DFT results

the ordered Hf0.5Ti0.5C (110) surface (P4/mmm, #123) (6.7-Å-thick slab) was studied in PBEsol, where its calculated E_gap equals 0.00 eV. SnGeCSi9 (Cm, #8) was studied in r2SCAN, where its mass per unit volume equals 3.230 g/cm3, its nearest-neighbor distance averaged over all atoms equals 2.240 angstrom, its cell length a equals 16.67 angstrom, its unit-cell edge length b equals 3.787 angstrom, its c equals 7.637 angstrom and its angle β between the conventional lattice vectors a and c equals 103.4 deg. Within PBE, a neutral Se-on-Te antisite in a sheet of Bi2Se2Te (35-atom cell) is found to have an IP of 5.94 eV. GeO2 (R32, #155) was studied in PBE (remark: doubtful), where its nearest-neighbor distance averaged over all atoms equals 1.774 angstrom and its mean bond length at the Ge site for 4-fold coordination equals 1.777 angstrom.